DFT results

With r2SCAN, we obtain for In$_2$Ga$_3$AlAs$_6$ (P1) ((001) plane strained biaxially by +1.2%) a volume of 25.0 Å³/atom. With PBEsol, we obtain for HgB2TiO6 (R-3) a volume of 10.4 Å³/atom.